Computed values

- ZnCu2SiTe2S2 (C2, no. 5), temperature: 300: HSE BTE-calculated κ_latt in the direction of easiest heat flow at 300 K (DFT-HSE06) 5.04 W m⁻¹ K⁻¹, Tr(κL)/3 of the isotope-pure crystal at 300 K from the phonon Boltzmann equation with HSE06 4.89 W m⁻¹ K⁻¹, 4ph share of the total scattering rate of heat-carrying phonons at 300 K (HSE06 phonon BTE) 11.4 %, phonon MFP at 50% of cumulative κL at 300 K from the HSE06 Boltzmann transport equation 101.9 nm, 300 K lattice thermal conductivity (LTC) along a from the Peierls–Boltzmann equation using HSE06 4.95 W m⁻¹ K⁻¹, b-axis lattice thermal conductivity at 300 K (HSE06, phonon BTE) 4.79 W m⁻¹ K⁻¹
- Aurivillius-phase Ta2Bi2BaO9 (I4/mmm, no. 139): MPB, on r2SCAN with the gap of HSE06 minimum center-to-center spacing of two waveguides at a wavelength of 450 nm 580 nm
- CaTiN2 (calcium titanium nitride) (P4/nmm, no. 129), (201)-oriented surface: r2SCAN+rVV10 surface energy γ 1.49 J/m2
- CuHg2Se3 (copper mercury selenide) (Imm2, no. 44): r²SCAN bulk modulus K 57 GPa
- Li2SrSiO4 (I-42m): r²SCAN shear modulus μ 56 GPa, E-modulus 142 GPa
- Zr5AlSb3 (P63/mcm): r²SCAN bulk modulus K 118 GPa
- TmSeO3Cl (Pnma, no. 62): HSE (remark: 4f levels left out) calculated Eg 5.93 eV
- NaSbTeO6 (P-31c), (0001) surface: r²SCAN ionisation energy 6.94 eV
- KSmB12 (potassium samarium boride) (Fm-3m, no. 225), (100)-oriented surface: GGA-PBEsol surface energy γ 2.52 J/m2
- ErCu2In (Fm-3m): r²SCAN r2SCAN λ⟨ω²⟩ with spin-orbit correction where applied 58 meV², Allen-Dynes logarithmic average frequency ωln (r2SCAN, any SOC correction included) 10.7 meV, Bc(0 K) 0 mT
- fluorite-type RaF2: r2SCAN+rVV10 shear modulus μ 22 GPa, E-modulus 59 GPa
- defect chalcopyrite Ga2CdS4 (I-4, no. 82): r²SCAN volumetric mass density 3.95 g/cm^3, energy relative to competing phases -30 meV per atom, E_coh 3.48 eV/atom; vs experiment: density = 4.03 g/cm³ (defect chalcopyrite)
- MoFe2 Laves phase (P63/mmc), (10-11) surface: r²SCAN surface energy γ 2.70 J/m2
- MgZn2Te3 (Imm2): r2SCAN+rVV10 mean atomic volume 29.8 Å³ per atom
- CaCu2O4 (I41/a): HSE BTE-calculated κ_latt in the direction of easiest heat flow at 300 K (DFT-HSE06) 18.72 W m⁻¹ K⁻¹, HSE06 isotope effect P = κ_pure/κ_nat − 1 on the lattice thermal conductivity at 300 K 1.18 %
- Gd-Ru-Ga compound GdRuGa3 (Pm-3m, no. 221): Meep, on r2SCAN+rVV10 193 nm extinction ratio as a wire-grid polarizer 19.1 dB, 193 nm transmittance as a wire-grid polarizer 32 %
- Y2Al (Pnma): r²SCAN calculated Eg 0.00 eV
- K-Cu-Sn compound KCuSn2 (Cmcm, no. 63): r²SCAN net magnetization 0.00 μB per atom
- CuAg2AsS4 (I-4, no. 82): r2SCAN with independent particles and HSE06's gap polarization anisotropy of the absorption onset 0.03 eV, high-frequency dielectric constant ε∞ in the independent-particle approximation 7.74
- Ca4In3Ge4 (calcium indium germanide) (C2/m, no. 12), (001)-oriented surface: r2SCAN+rVV10 surface energy γ 0.83 J/m2
- Ho5S7 (holmium sulfide) (C2/m, no. 12): GGA-PBEsol volumetric mass density 6.70 g/cm^3, energy relative to competing phases 16 meV per atom, total DOS at the Fermi energy 0.12 per eV per atom
- Li-Ba-Bi compound Li4Ba3Bi4 (Immm, no. 71): r2SCAN+rVV10 net magnetization 0.00 μB per atom
- SrBi2O6 (strontium bismuth oxide) (P-31m, no. 162): r²SCAN κph,a (300 K, r2SCAN BTE) 6.83 W m⁻¹ K⁻¹, r2SCAN lattice thermal conductivity κL in the b direction at 300 K from the phonon Boltzmann equation 6.83 W m⁻¹ K⁻¹, c-axis lattice thermal conductivity at 300 K from the Boltzmann transport equation with r2SCAN 3.61 W m⁻¹ K⁻¹, phonon mean free path at which the normalized cumulative κL reaches 0.5 (BTE with r2SCAN, T = 300 K) 37.7 nm, isotope-pure κph at T = 300 K, averaged over directions (BTE, r2SCAN) 5.76 W m⁻¹ K⁻¹, proportion of heat-carrying phonon scattering due to four-phonon interactions in an r2SCAN BTE calculation at 300 K 5.0 %
- CsNbS5 (cesium niobium sulfide) (P21/c, no. 14), (001)-oriented surface: r²SCAN ionisation energy 4.52 eV